formula  method  remark  transition-state Hf–N bond length for the bond being broken [Å]  absolute value of the transition-state imaginary frequency, frozen slab [cm⁻¹]  net Bader charge on the adsorbate in the activated complex [e]  ZPE correction to E_a,fwd [eV]
reaction Hf(CH3NCH2)(N(CH3)2)* → Hf(N(CH3)2)* + CH3NCH2* on Si-terminated HfSi(210) (axes b < c < a)  rev-vdW-DF2  -  3.72  94  -0.59  -0.01
reaction HfN* → Hf* + N* on Hf/N-terminated HfN(100)  rev-vdW-DF2  the program warned about an electronic state  2.97  41  -0.94  -0.03